Calculated properties

We ran rev-vdW-DF2//r2SCAN+rVV10 on the etch step *Zr + *OH + HCl(g) + H2O(g) → *Zr-Cl + H2O(g) + H2O(g) (HCl turning OH into H2O, with H2O as the proton's relay) on hydroxylated ZrO2(-111) (monoclinic) bearing 2.3 terminal OH/nm², 2.3 bridging OH/nm² and 2.3 H2O/nm² (1.33 nm² surface cell) (remark: not checked against measurements) and found that its energy of co-adsorption of both molecules prior to reaction (exothermic negative) is -1.25 eV, its overall reaction energy (isolated reactants to isolated products) is -0.37 eV, its ΔE_rxn (separated reactants → separated products, best site found) is -0.44 eV, its reaction energy from separated reactants to adsorbed products is -1.84 eV and its energy to remove the two co-adsorbed product molecules to the gas phase is 1.47 eV.
When interstitial Au in 4H-SiC (space group P63mc) (4H polytype, charge 0, spin 1/2, about C1 symmetry, nucleus: Si with 4 C at 1.81 to 1.90 Å, 2.69 Å from the atom with the most spin) is calculated with DD-PBE0 on HSE06 geometries (remark: this charge is never the stable one; the isotropic part lacks core polarization), the Fermi-contact hyperfine coupling a for silicon-29 is -21.9 MHz and the ²⁹Si dipolar hyperfine coupling T (A∥ = a_iso + 2T) is -0.82 MHz.
We ran optB88-vdW//rev-vdW-DF2 on the reaction Cu(hfac)(cod)* → Cu(cyclo[CH2CH2CHCHCH2CHCHCH])(hfac)* + H* on Al-terminated θ-CuAl2(001) precovered with 13.7 H per nm² (1.83 nm² cell, cod: 1,5-cyclooctadiene, hfac: hexafluoroacetylacetonate) (remark: the same calculation in rev-vdW-DF2 missed its lab check on clean surfaces' barriers; the surface itself rearranges; the layer rearranges into a higher form than its reference, and a lower one may exist; may include a further rebuilding of the surface; any barrier to entering the layer is left out) and found that its energy of the activated complex relative to the reactant in the gas phase is -1.59 eV.
When gaseous Ir(iPr-amd)(C2H4) (name: (N,N'-diisopropylacetamidinato)(ethylene)iridium) is calculated with binary-encounter-Bethe (BEB) theory on Hartree-Fock orbitals with an ωB97M-V threshold (remark: not checked against measurements), the total EI cross section (50 eV) is 34.9 Å², the total EI cross section (70 eV) is 37.0 Å², the total EI cross section (100 eV) is 36.1 Å², the total EI cross section (200 eV) is 28.7 Å², the total EI cross section (500 eV) is 16.9 Å² and the total EI cross section (1000 eV) is 10.3 Å².
We ran r2SCAN+rVV10 on the reaction Ta-N-H* + AlMe3 → Ta-N-AlMe2* + CH4 (next cycle's ligand exchange; following N-H* + TaCl5 → N-TaCl4* + HCl and then N-TaCl4* + NH3 → N-TaCl3(NH2)* + HCl and then N-TaCl3(NH2)* + NH3 → N-TaCl2(NH2)2* + HCl and then N-TaCl2(NH2)2* + NH3 → N-TaCl(NH2)3* + HCl and then N-TaCl(NH2)3* + NH3 → N-Ta(NH2)4* + HCl; the grafted Ta is bonded to one NH of the surface) on β-Si3N4(0001) with NH2 at 6.0 × 10¹⁴ cm⁻² and NH at 6.0 × 10¹⁴ cm⁻² (1.50 nm² supercell) and found that its highest occupied level of the slab relative to the vacuum level before the reaction is -4.36 eV, its energy of the slab's lowest unoccupied state relative to the vacuum level before reaction is -0.98 eV, its position of the slab's highest filled level on the vacuum scale following the reaction and release of any volatile product is -5.19 eV and its E_LUMO of the reacted slab vs. vacuum (any gas-phase product removed) is -1.91 eV.
When Sc impurity in tetragonal TiAl3 (space group I4/mmm, tetragonal) (chemical potentials bounded by the elemental phases or spontaneous vacancy formation, competing compounds not considered) is calculated with r2SCAN (remark: this method missed its lab check; this route is in doubt), the equilibrium activation energy for diffusion by the Al vacancy mechanism, relative to its most stable site (Ti-rich limit) is 3.10 eV and the equilibrium activation energy for diffusion by the Al vacancy mechanism, relative to its most stable site (Al-rich limit) is 5.60 eV.
When a complex of substitutional Ge on the Ga site and substitutional Li on the Ga site in wurtzite GaN (total magnetic moment 2 μB for q = +1 and 1 μB for q = 0) is calculated with HISS (remark: such values missed their lab check), the vertical emission energy for radiative electron capture at charge state +1 is 2.49 eV and the vertical photoionization energy for hole emission from charge state +1 is 1.57 eV.
We ran harmonic transition-state theory on r2SCAN+rVV10//rev-vdW-DF2 on CoCl2(ads) → CoCl(ads) + Cl(ads) on CoSi2(111) (Si termination, Co precoverage 5.4 nm⁻²) (surface cell area 1.12 nm²) (remark: the same calculation in rev-vdW-DF2 missed its lab check on clean surfaces' barriers) and found that its log10 of the forward rate coefficient in s⁻¹ at 200 °C is 6.4, its log10 of the forward rate coefficient in s⁻¹ at 300 °C is 7.5, its log10 of the forward rate coefficient in s⁻¹ at 400 °C is 8.2 and its log10 of the reaction probability per gas-surface collision at 300 °C is 0.0.
We ran PW6B95-D3(BJ)//ωB97X-D3(BJ) on the gas-phase conversion of Mo(OH)3F3 to Mo(OH)4F2 via protonolysis by H2O with release of HF (remark: the same calculation in ωB97M-V missed its lab check on transition metals' reaction enthalpies) and found that its ΔH of reaction at 298 K is 22.8 kJ/mol.
We ran ωB97X-D3(BJ) on gaseous PCl2(NiPr2)⁻ (doublet, anion of: dichloro(diisopropylamino)phosphine) and found that its shortest centre–ligand P–Cl bond distance is 2.445 Å, its longest P–Cl distance from the central atom to a ligand is 2.462 Å, its distance between the phosphorus and nitrogen atoms is 1.662 Å, its bond angle ∠(Cl–P–Cl) is 152 deg and its Cl–P–N interatomic angle is 95 deg.
We ran DD-r2SCAN on a complex of As on a lattice site and the Ni interstitial in Si-I (total magnetic moment 0 μB for q = +1 and 1 μB for q = 0) (remark: the pair isn't bound at some charges; depends on the cell's size; such values missed their lab check) and found that its PL FWHM (0 K, electron capture, initial charge +1) is 0.04 eV and its 0 K emission peak width (FWHM) for capture of a VBM hole by the 0 charge state is 0.04 eV.
We ran r2SCAN on S on P's site at the P core of the 30° Shockley partial in InP (space group F-43m) (Burgers vector 1/6⟨112⟩, line along ⟨110⟩, glide plane (111), core structure: glide set, with its core atoms paired along the line, one defect per 16.7 Å of line) (remark: this method missed its lab check in Si; includes the potential of a charged line, which depends on the cell) and found that its dislocation binding energy of the defect with charge +1, positive if attractive is 0.04 eV.